Calculated properties

ZnSiAsP (space group I212121); r²SCANh; magnetic moment per atom 0.0 μB per atom
CrO(PO4) (space group P4/n); r²SCAN+U+rVV10; magnetic moment per atom 0.1 μB per atom
hexagonal Fe$_6$ZnGe$_6$ (iron zinc germanide) (space group No. 191); r²SCAN; E$_f$ 0.0 eV atom⁻¹
monoclinic Li$_2$Si$_2$Se$_5$ (space group No. 4); r²SCAN+rVV10; magnetic moment per atom 0.0 μB per atom
rhombohedral LiReO$_3$ (lithium rhenium oxide) (space group No. 161); GGA-PBE; magnetic moment per atom 0.0 μB per atom
tetragonal ordered BeSe$_{0.5}$S$_{0.5}$ (space group No. 122); HSEsol; mean atomic volume 15 Å3/atom
PrPd8B (space group Cmmm, no. 65); r²SCAN+rVV10; mean atomic volume 16 Å3/atom
monoclinic Gd$_2$MnTiO$_6$ (gadolinium manganese titanium oxide) (space group No. 14); GGA-PBE; magnetic moment per atom 0.9 μB per atom
LaF2 (space group Fm-3m); GGA-PBE; density ρ 5.68 g/cm³; ΔE vs. competing phases 224 meV per atom; E$_{coh}$ 5.64 eV atom⁻¹; density of states at the Fermi energy 0.72 per eV per atom
cubic intermetallic Li$_2$PtIn$_2$ (space group No. 224); GGA-PBE; mean atomic volume 23 Å3/atom
trigonal Sn$_4$Ta$_2$O$_9$ (tin tantalum oxide) (space group No. 156); r²SCAN+rVV10; E$_f$ -2.1 eV atom⁻¹
tetragonal CsCu$_3$O$_4$ (cesium copper oxide) (space group No. 123); r²SCAN+rVV10; density ρ 4.61 g/cm³; ΔE vs. competing phases 58 meV per atom; E$_{coh}$ 3.99 eV atom⁻¹
Pb2PrI7 (space group P-1); r²SCAN+rVV10; mean atomic volume 45 Å3/atom
monoclinic Li$_2$TiS$_3$ (lithium titanium sulfide) (space group No. 12); HSE; theoretical lowest direct bandgap 1.79 eV; density ρ 2.69 g/cm³; ΔE vs. competing phases -34 meV per atom
(100)-oriented L21 YAu$_2$In surface; r²SCAN; workfunction 4.3 eV
rhombohedral NaRa$_2$IO$_6$ (space group No. 166); r²SCAN; E$_f$ -1.9 eV atom⁻¹
orthorhombic FeTa$_2$VO$_8$ (iron tantalum vanadium oxide) (space group No. 44); r²SCAN+U; density ρ 7.42 g/cm³; ΔE vs. competing phases 9 meV per atom
orthorhombic palladium(II) fluoride (space group No. 61); r²SCAN; density ρ 5.56 g/cm³; ΔE vs. competing phases 39 meV per atom; E$_{coh}$ 3.33 eV atom⁻¹ [lab value: PdF2 (phase not stated): cohesive energy 3.46 eV per atom (heats of formation); PdF2 (tetragonal, P42/mnm): density 5.8 g/cm³]
trigonal Pb$_2$SnF$_6$ (lead tin fluoride) (space group No. 157); r²SCAN; magnetic moment per atom 0.0 μB per atom
HgAuI3 (space group Cc); r²SCAN+rVV10; density ρ 6.80 g/cm³; ΔE vs. competing phases 45 meV per atom; E$_{coh}$ 1.95 eV atom⁻¹
tetragonal KTlAu$_2$Se$_4$ (potassium thallium gold selenide) (space group No. 83); r²SCAN+rVV10; E$_f$ -0.5 eV atom⁻¹
rhombohedral KSi$_2$O$_4$Cl (space group No. 166); r²SCAN+rVV10; density ρ 2.02 g/cm³; ΔE vs. competing phases 74 meV per atom; E$_{coh}$ 5.70 eV atom⁻¹
triclinic BiMnVO$_5$ (bismuth manganese vanadium oxide) (space group No. 2); r²SCAN+U+rVV10; mean atomic volume 14 Å3/atom
CaFe4Ni8 (space group I4/mmm); r²SCAN; magnetic moment per atom 1.3 μB per atom